Simulation summary

trigonal C<sub>4</sub>Si<sub>2</sub>TaTi<sub>5</sub> (space group P3m1), Ga substitutional on Si (12-fold site), Ga doping level: 16.7%; DFT-r2SCAN; unit cell dimension a 3.078 angstrom; cell parameter along the c axis 17.86 angstrom; average of the 12 shortest interatomic distances from the doping site 2.910 angstrom; relative change in mean atomic volume 0.599 %
B11 AgTi (space group P4/nmm); DFT-PBEsol; unit cell dimension a 2.873 angstrom; cell parameter along the c axis 8.031 angstrom; theoretical density 7.802 g/cm³; average distance from each atom to its closest neighbor 2.819 angstrom; shortest interatomic distance 2.765 angstrom; vs measured: a = 4.11 Å (tP4)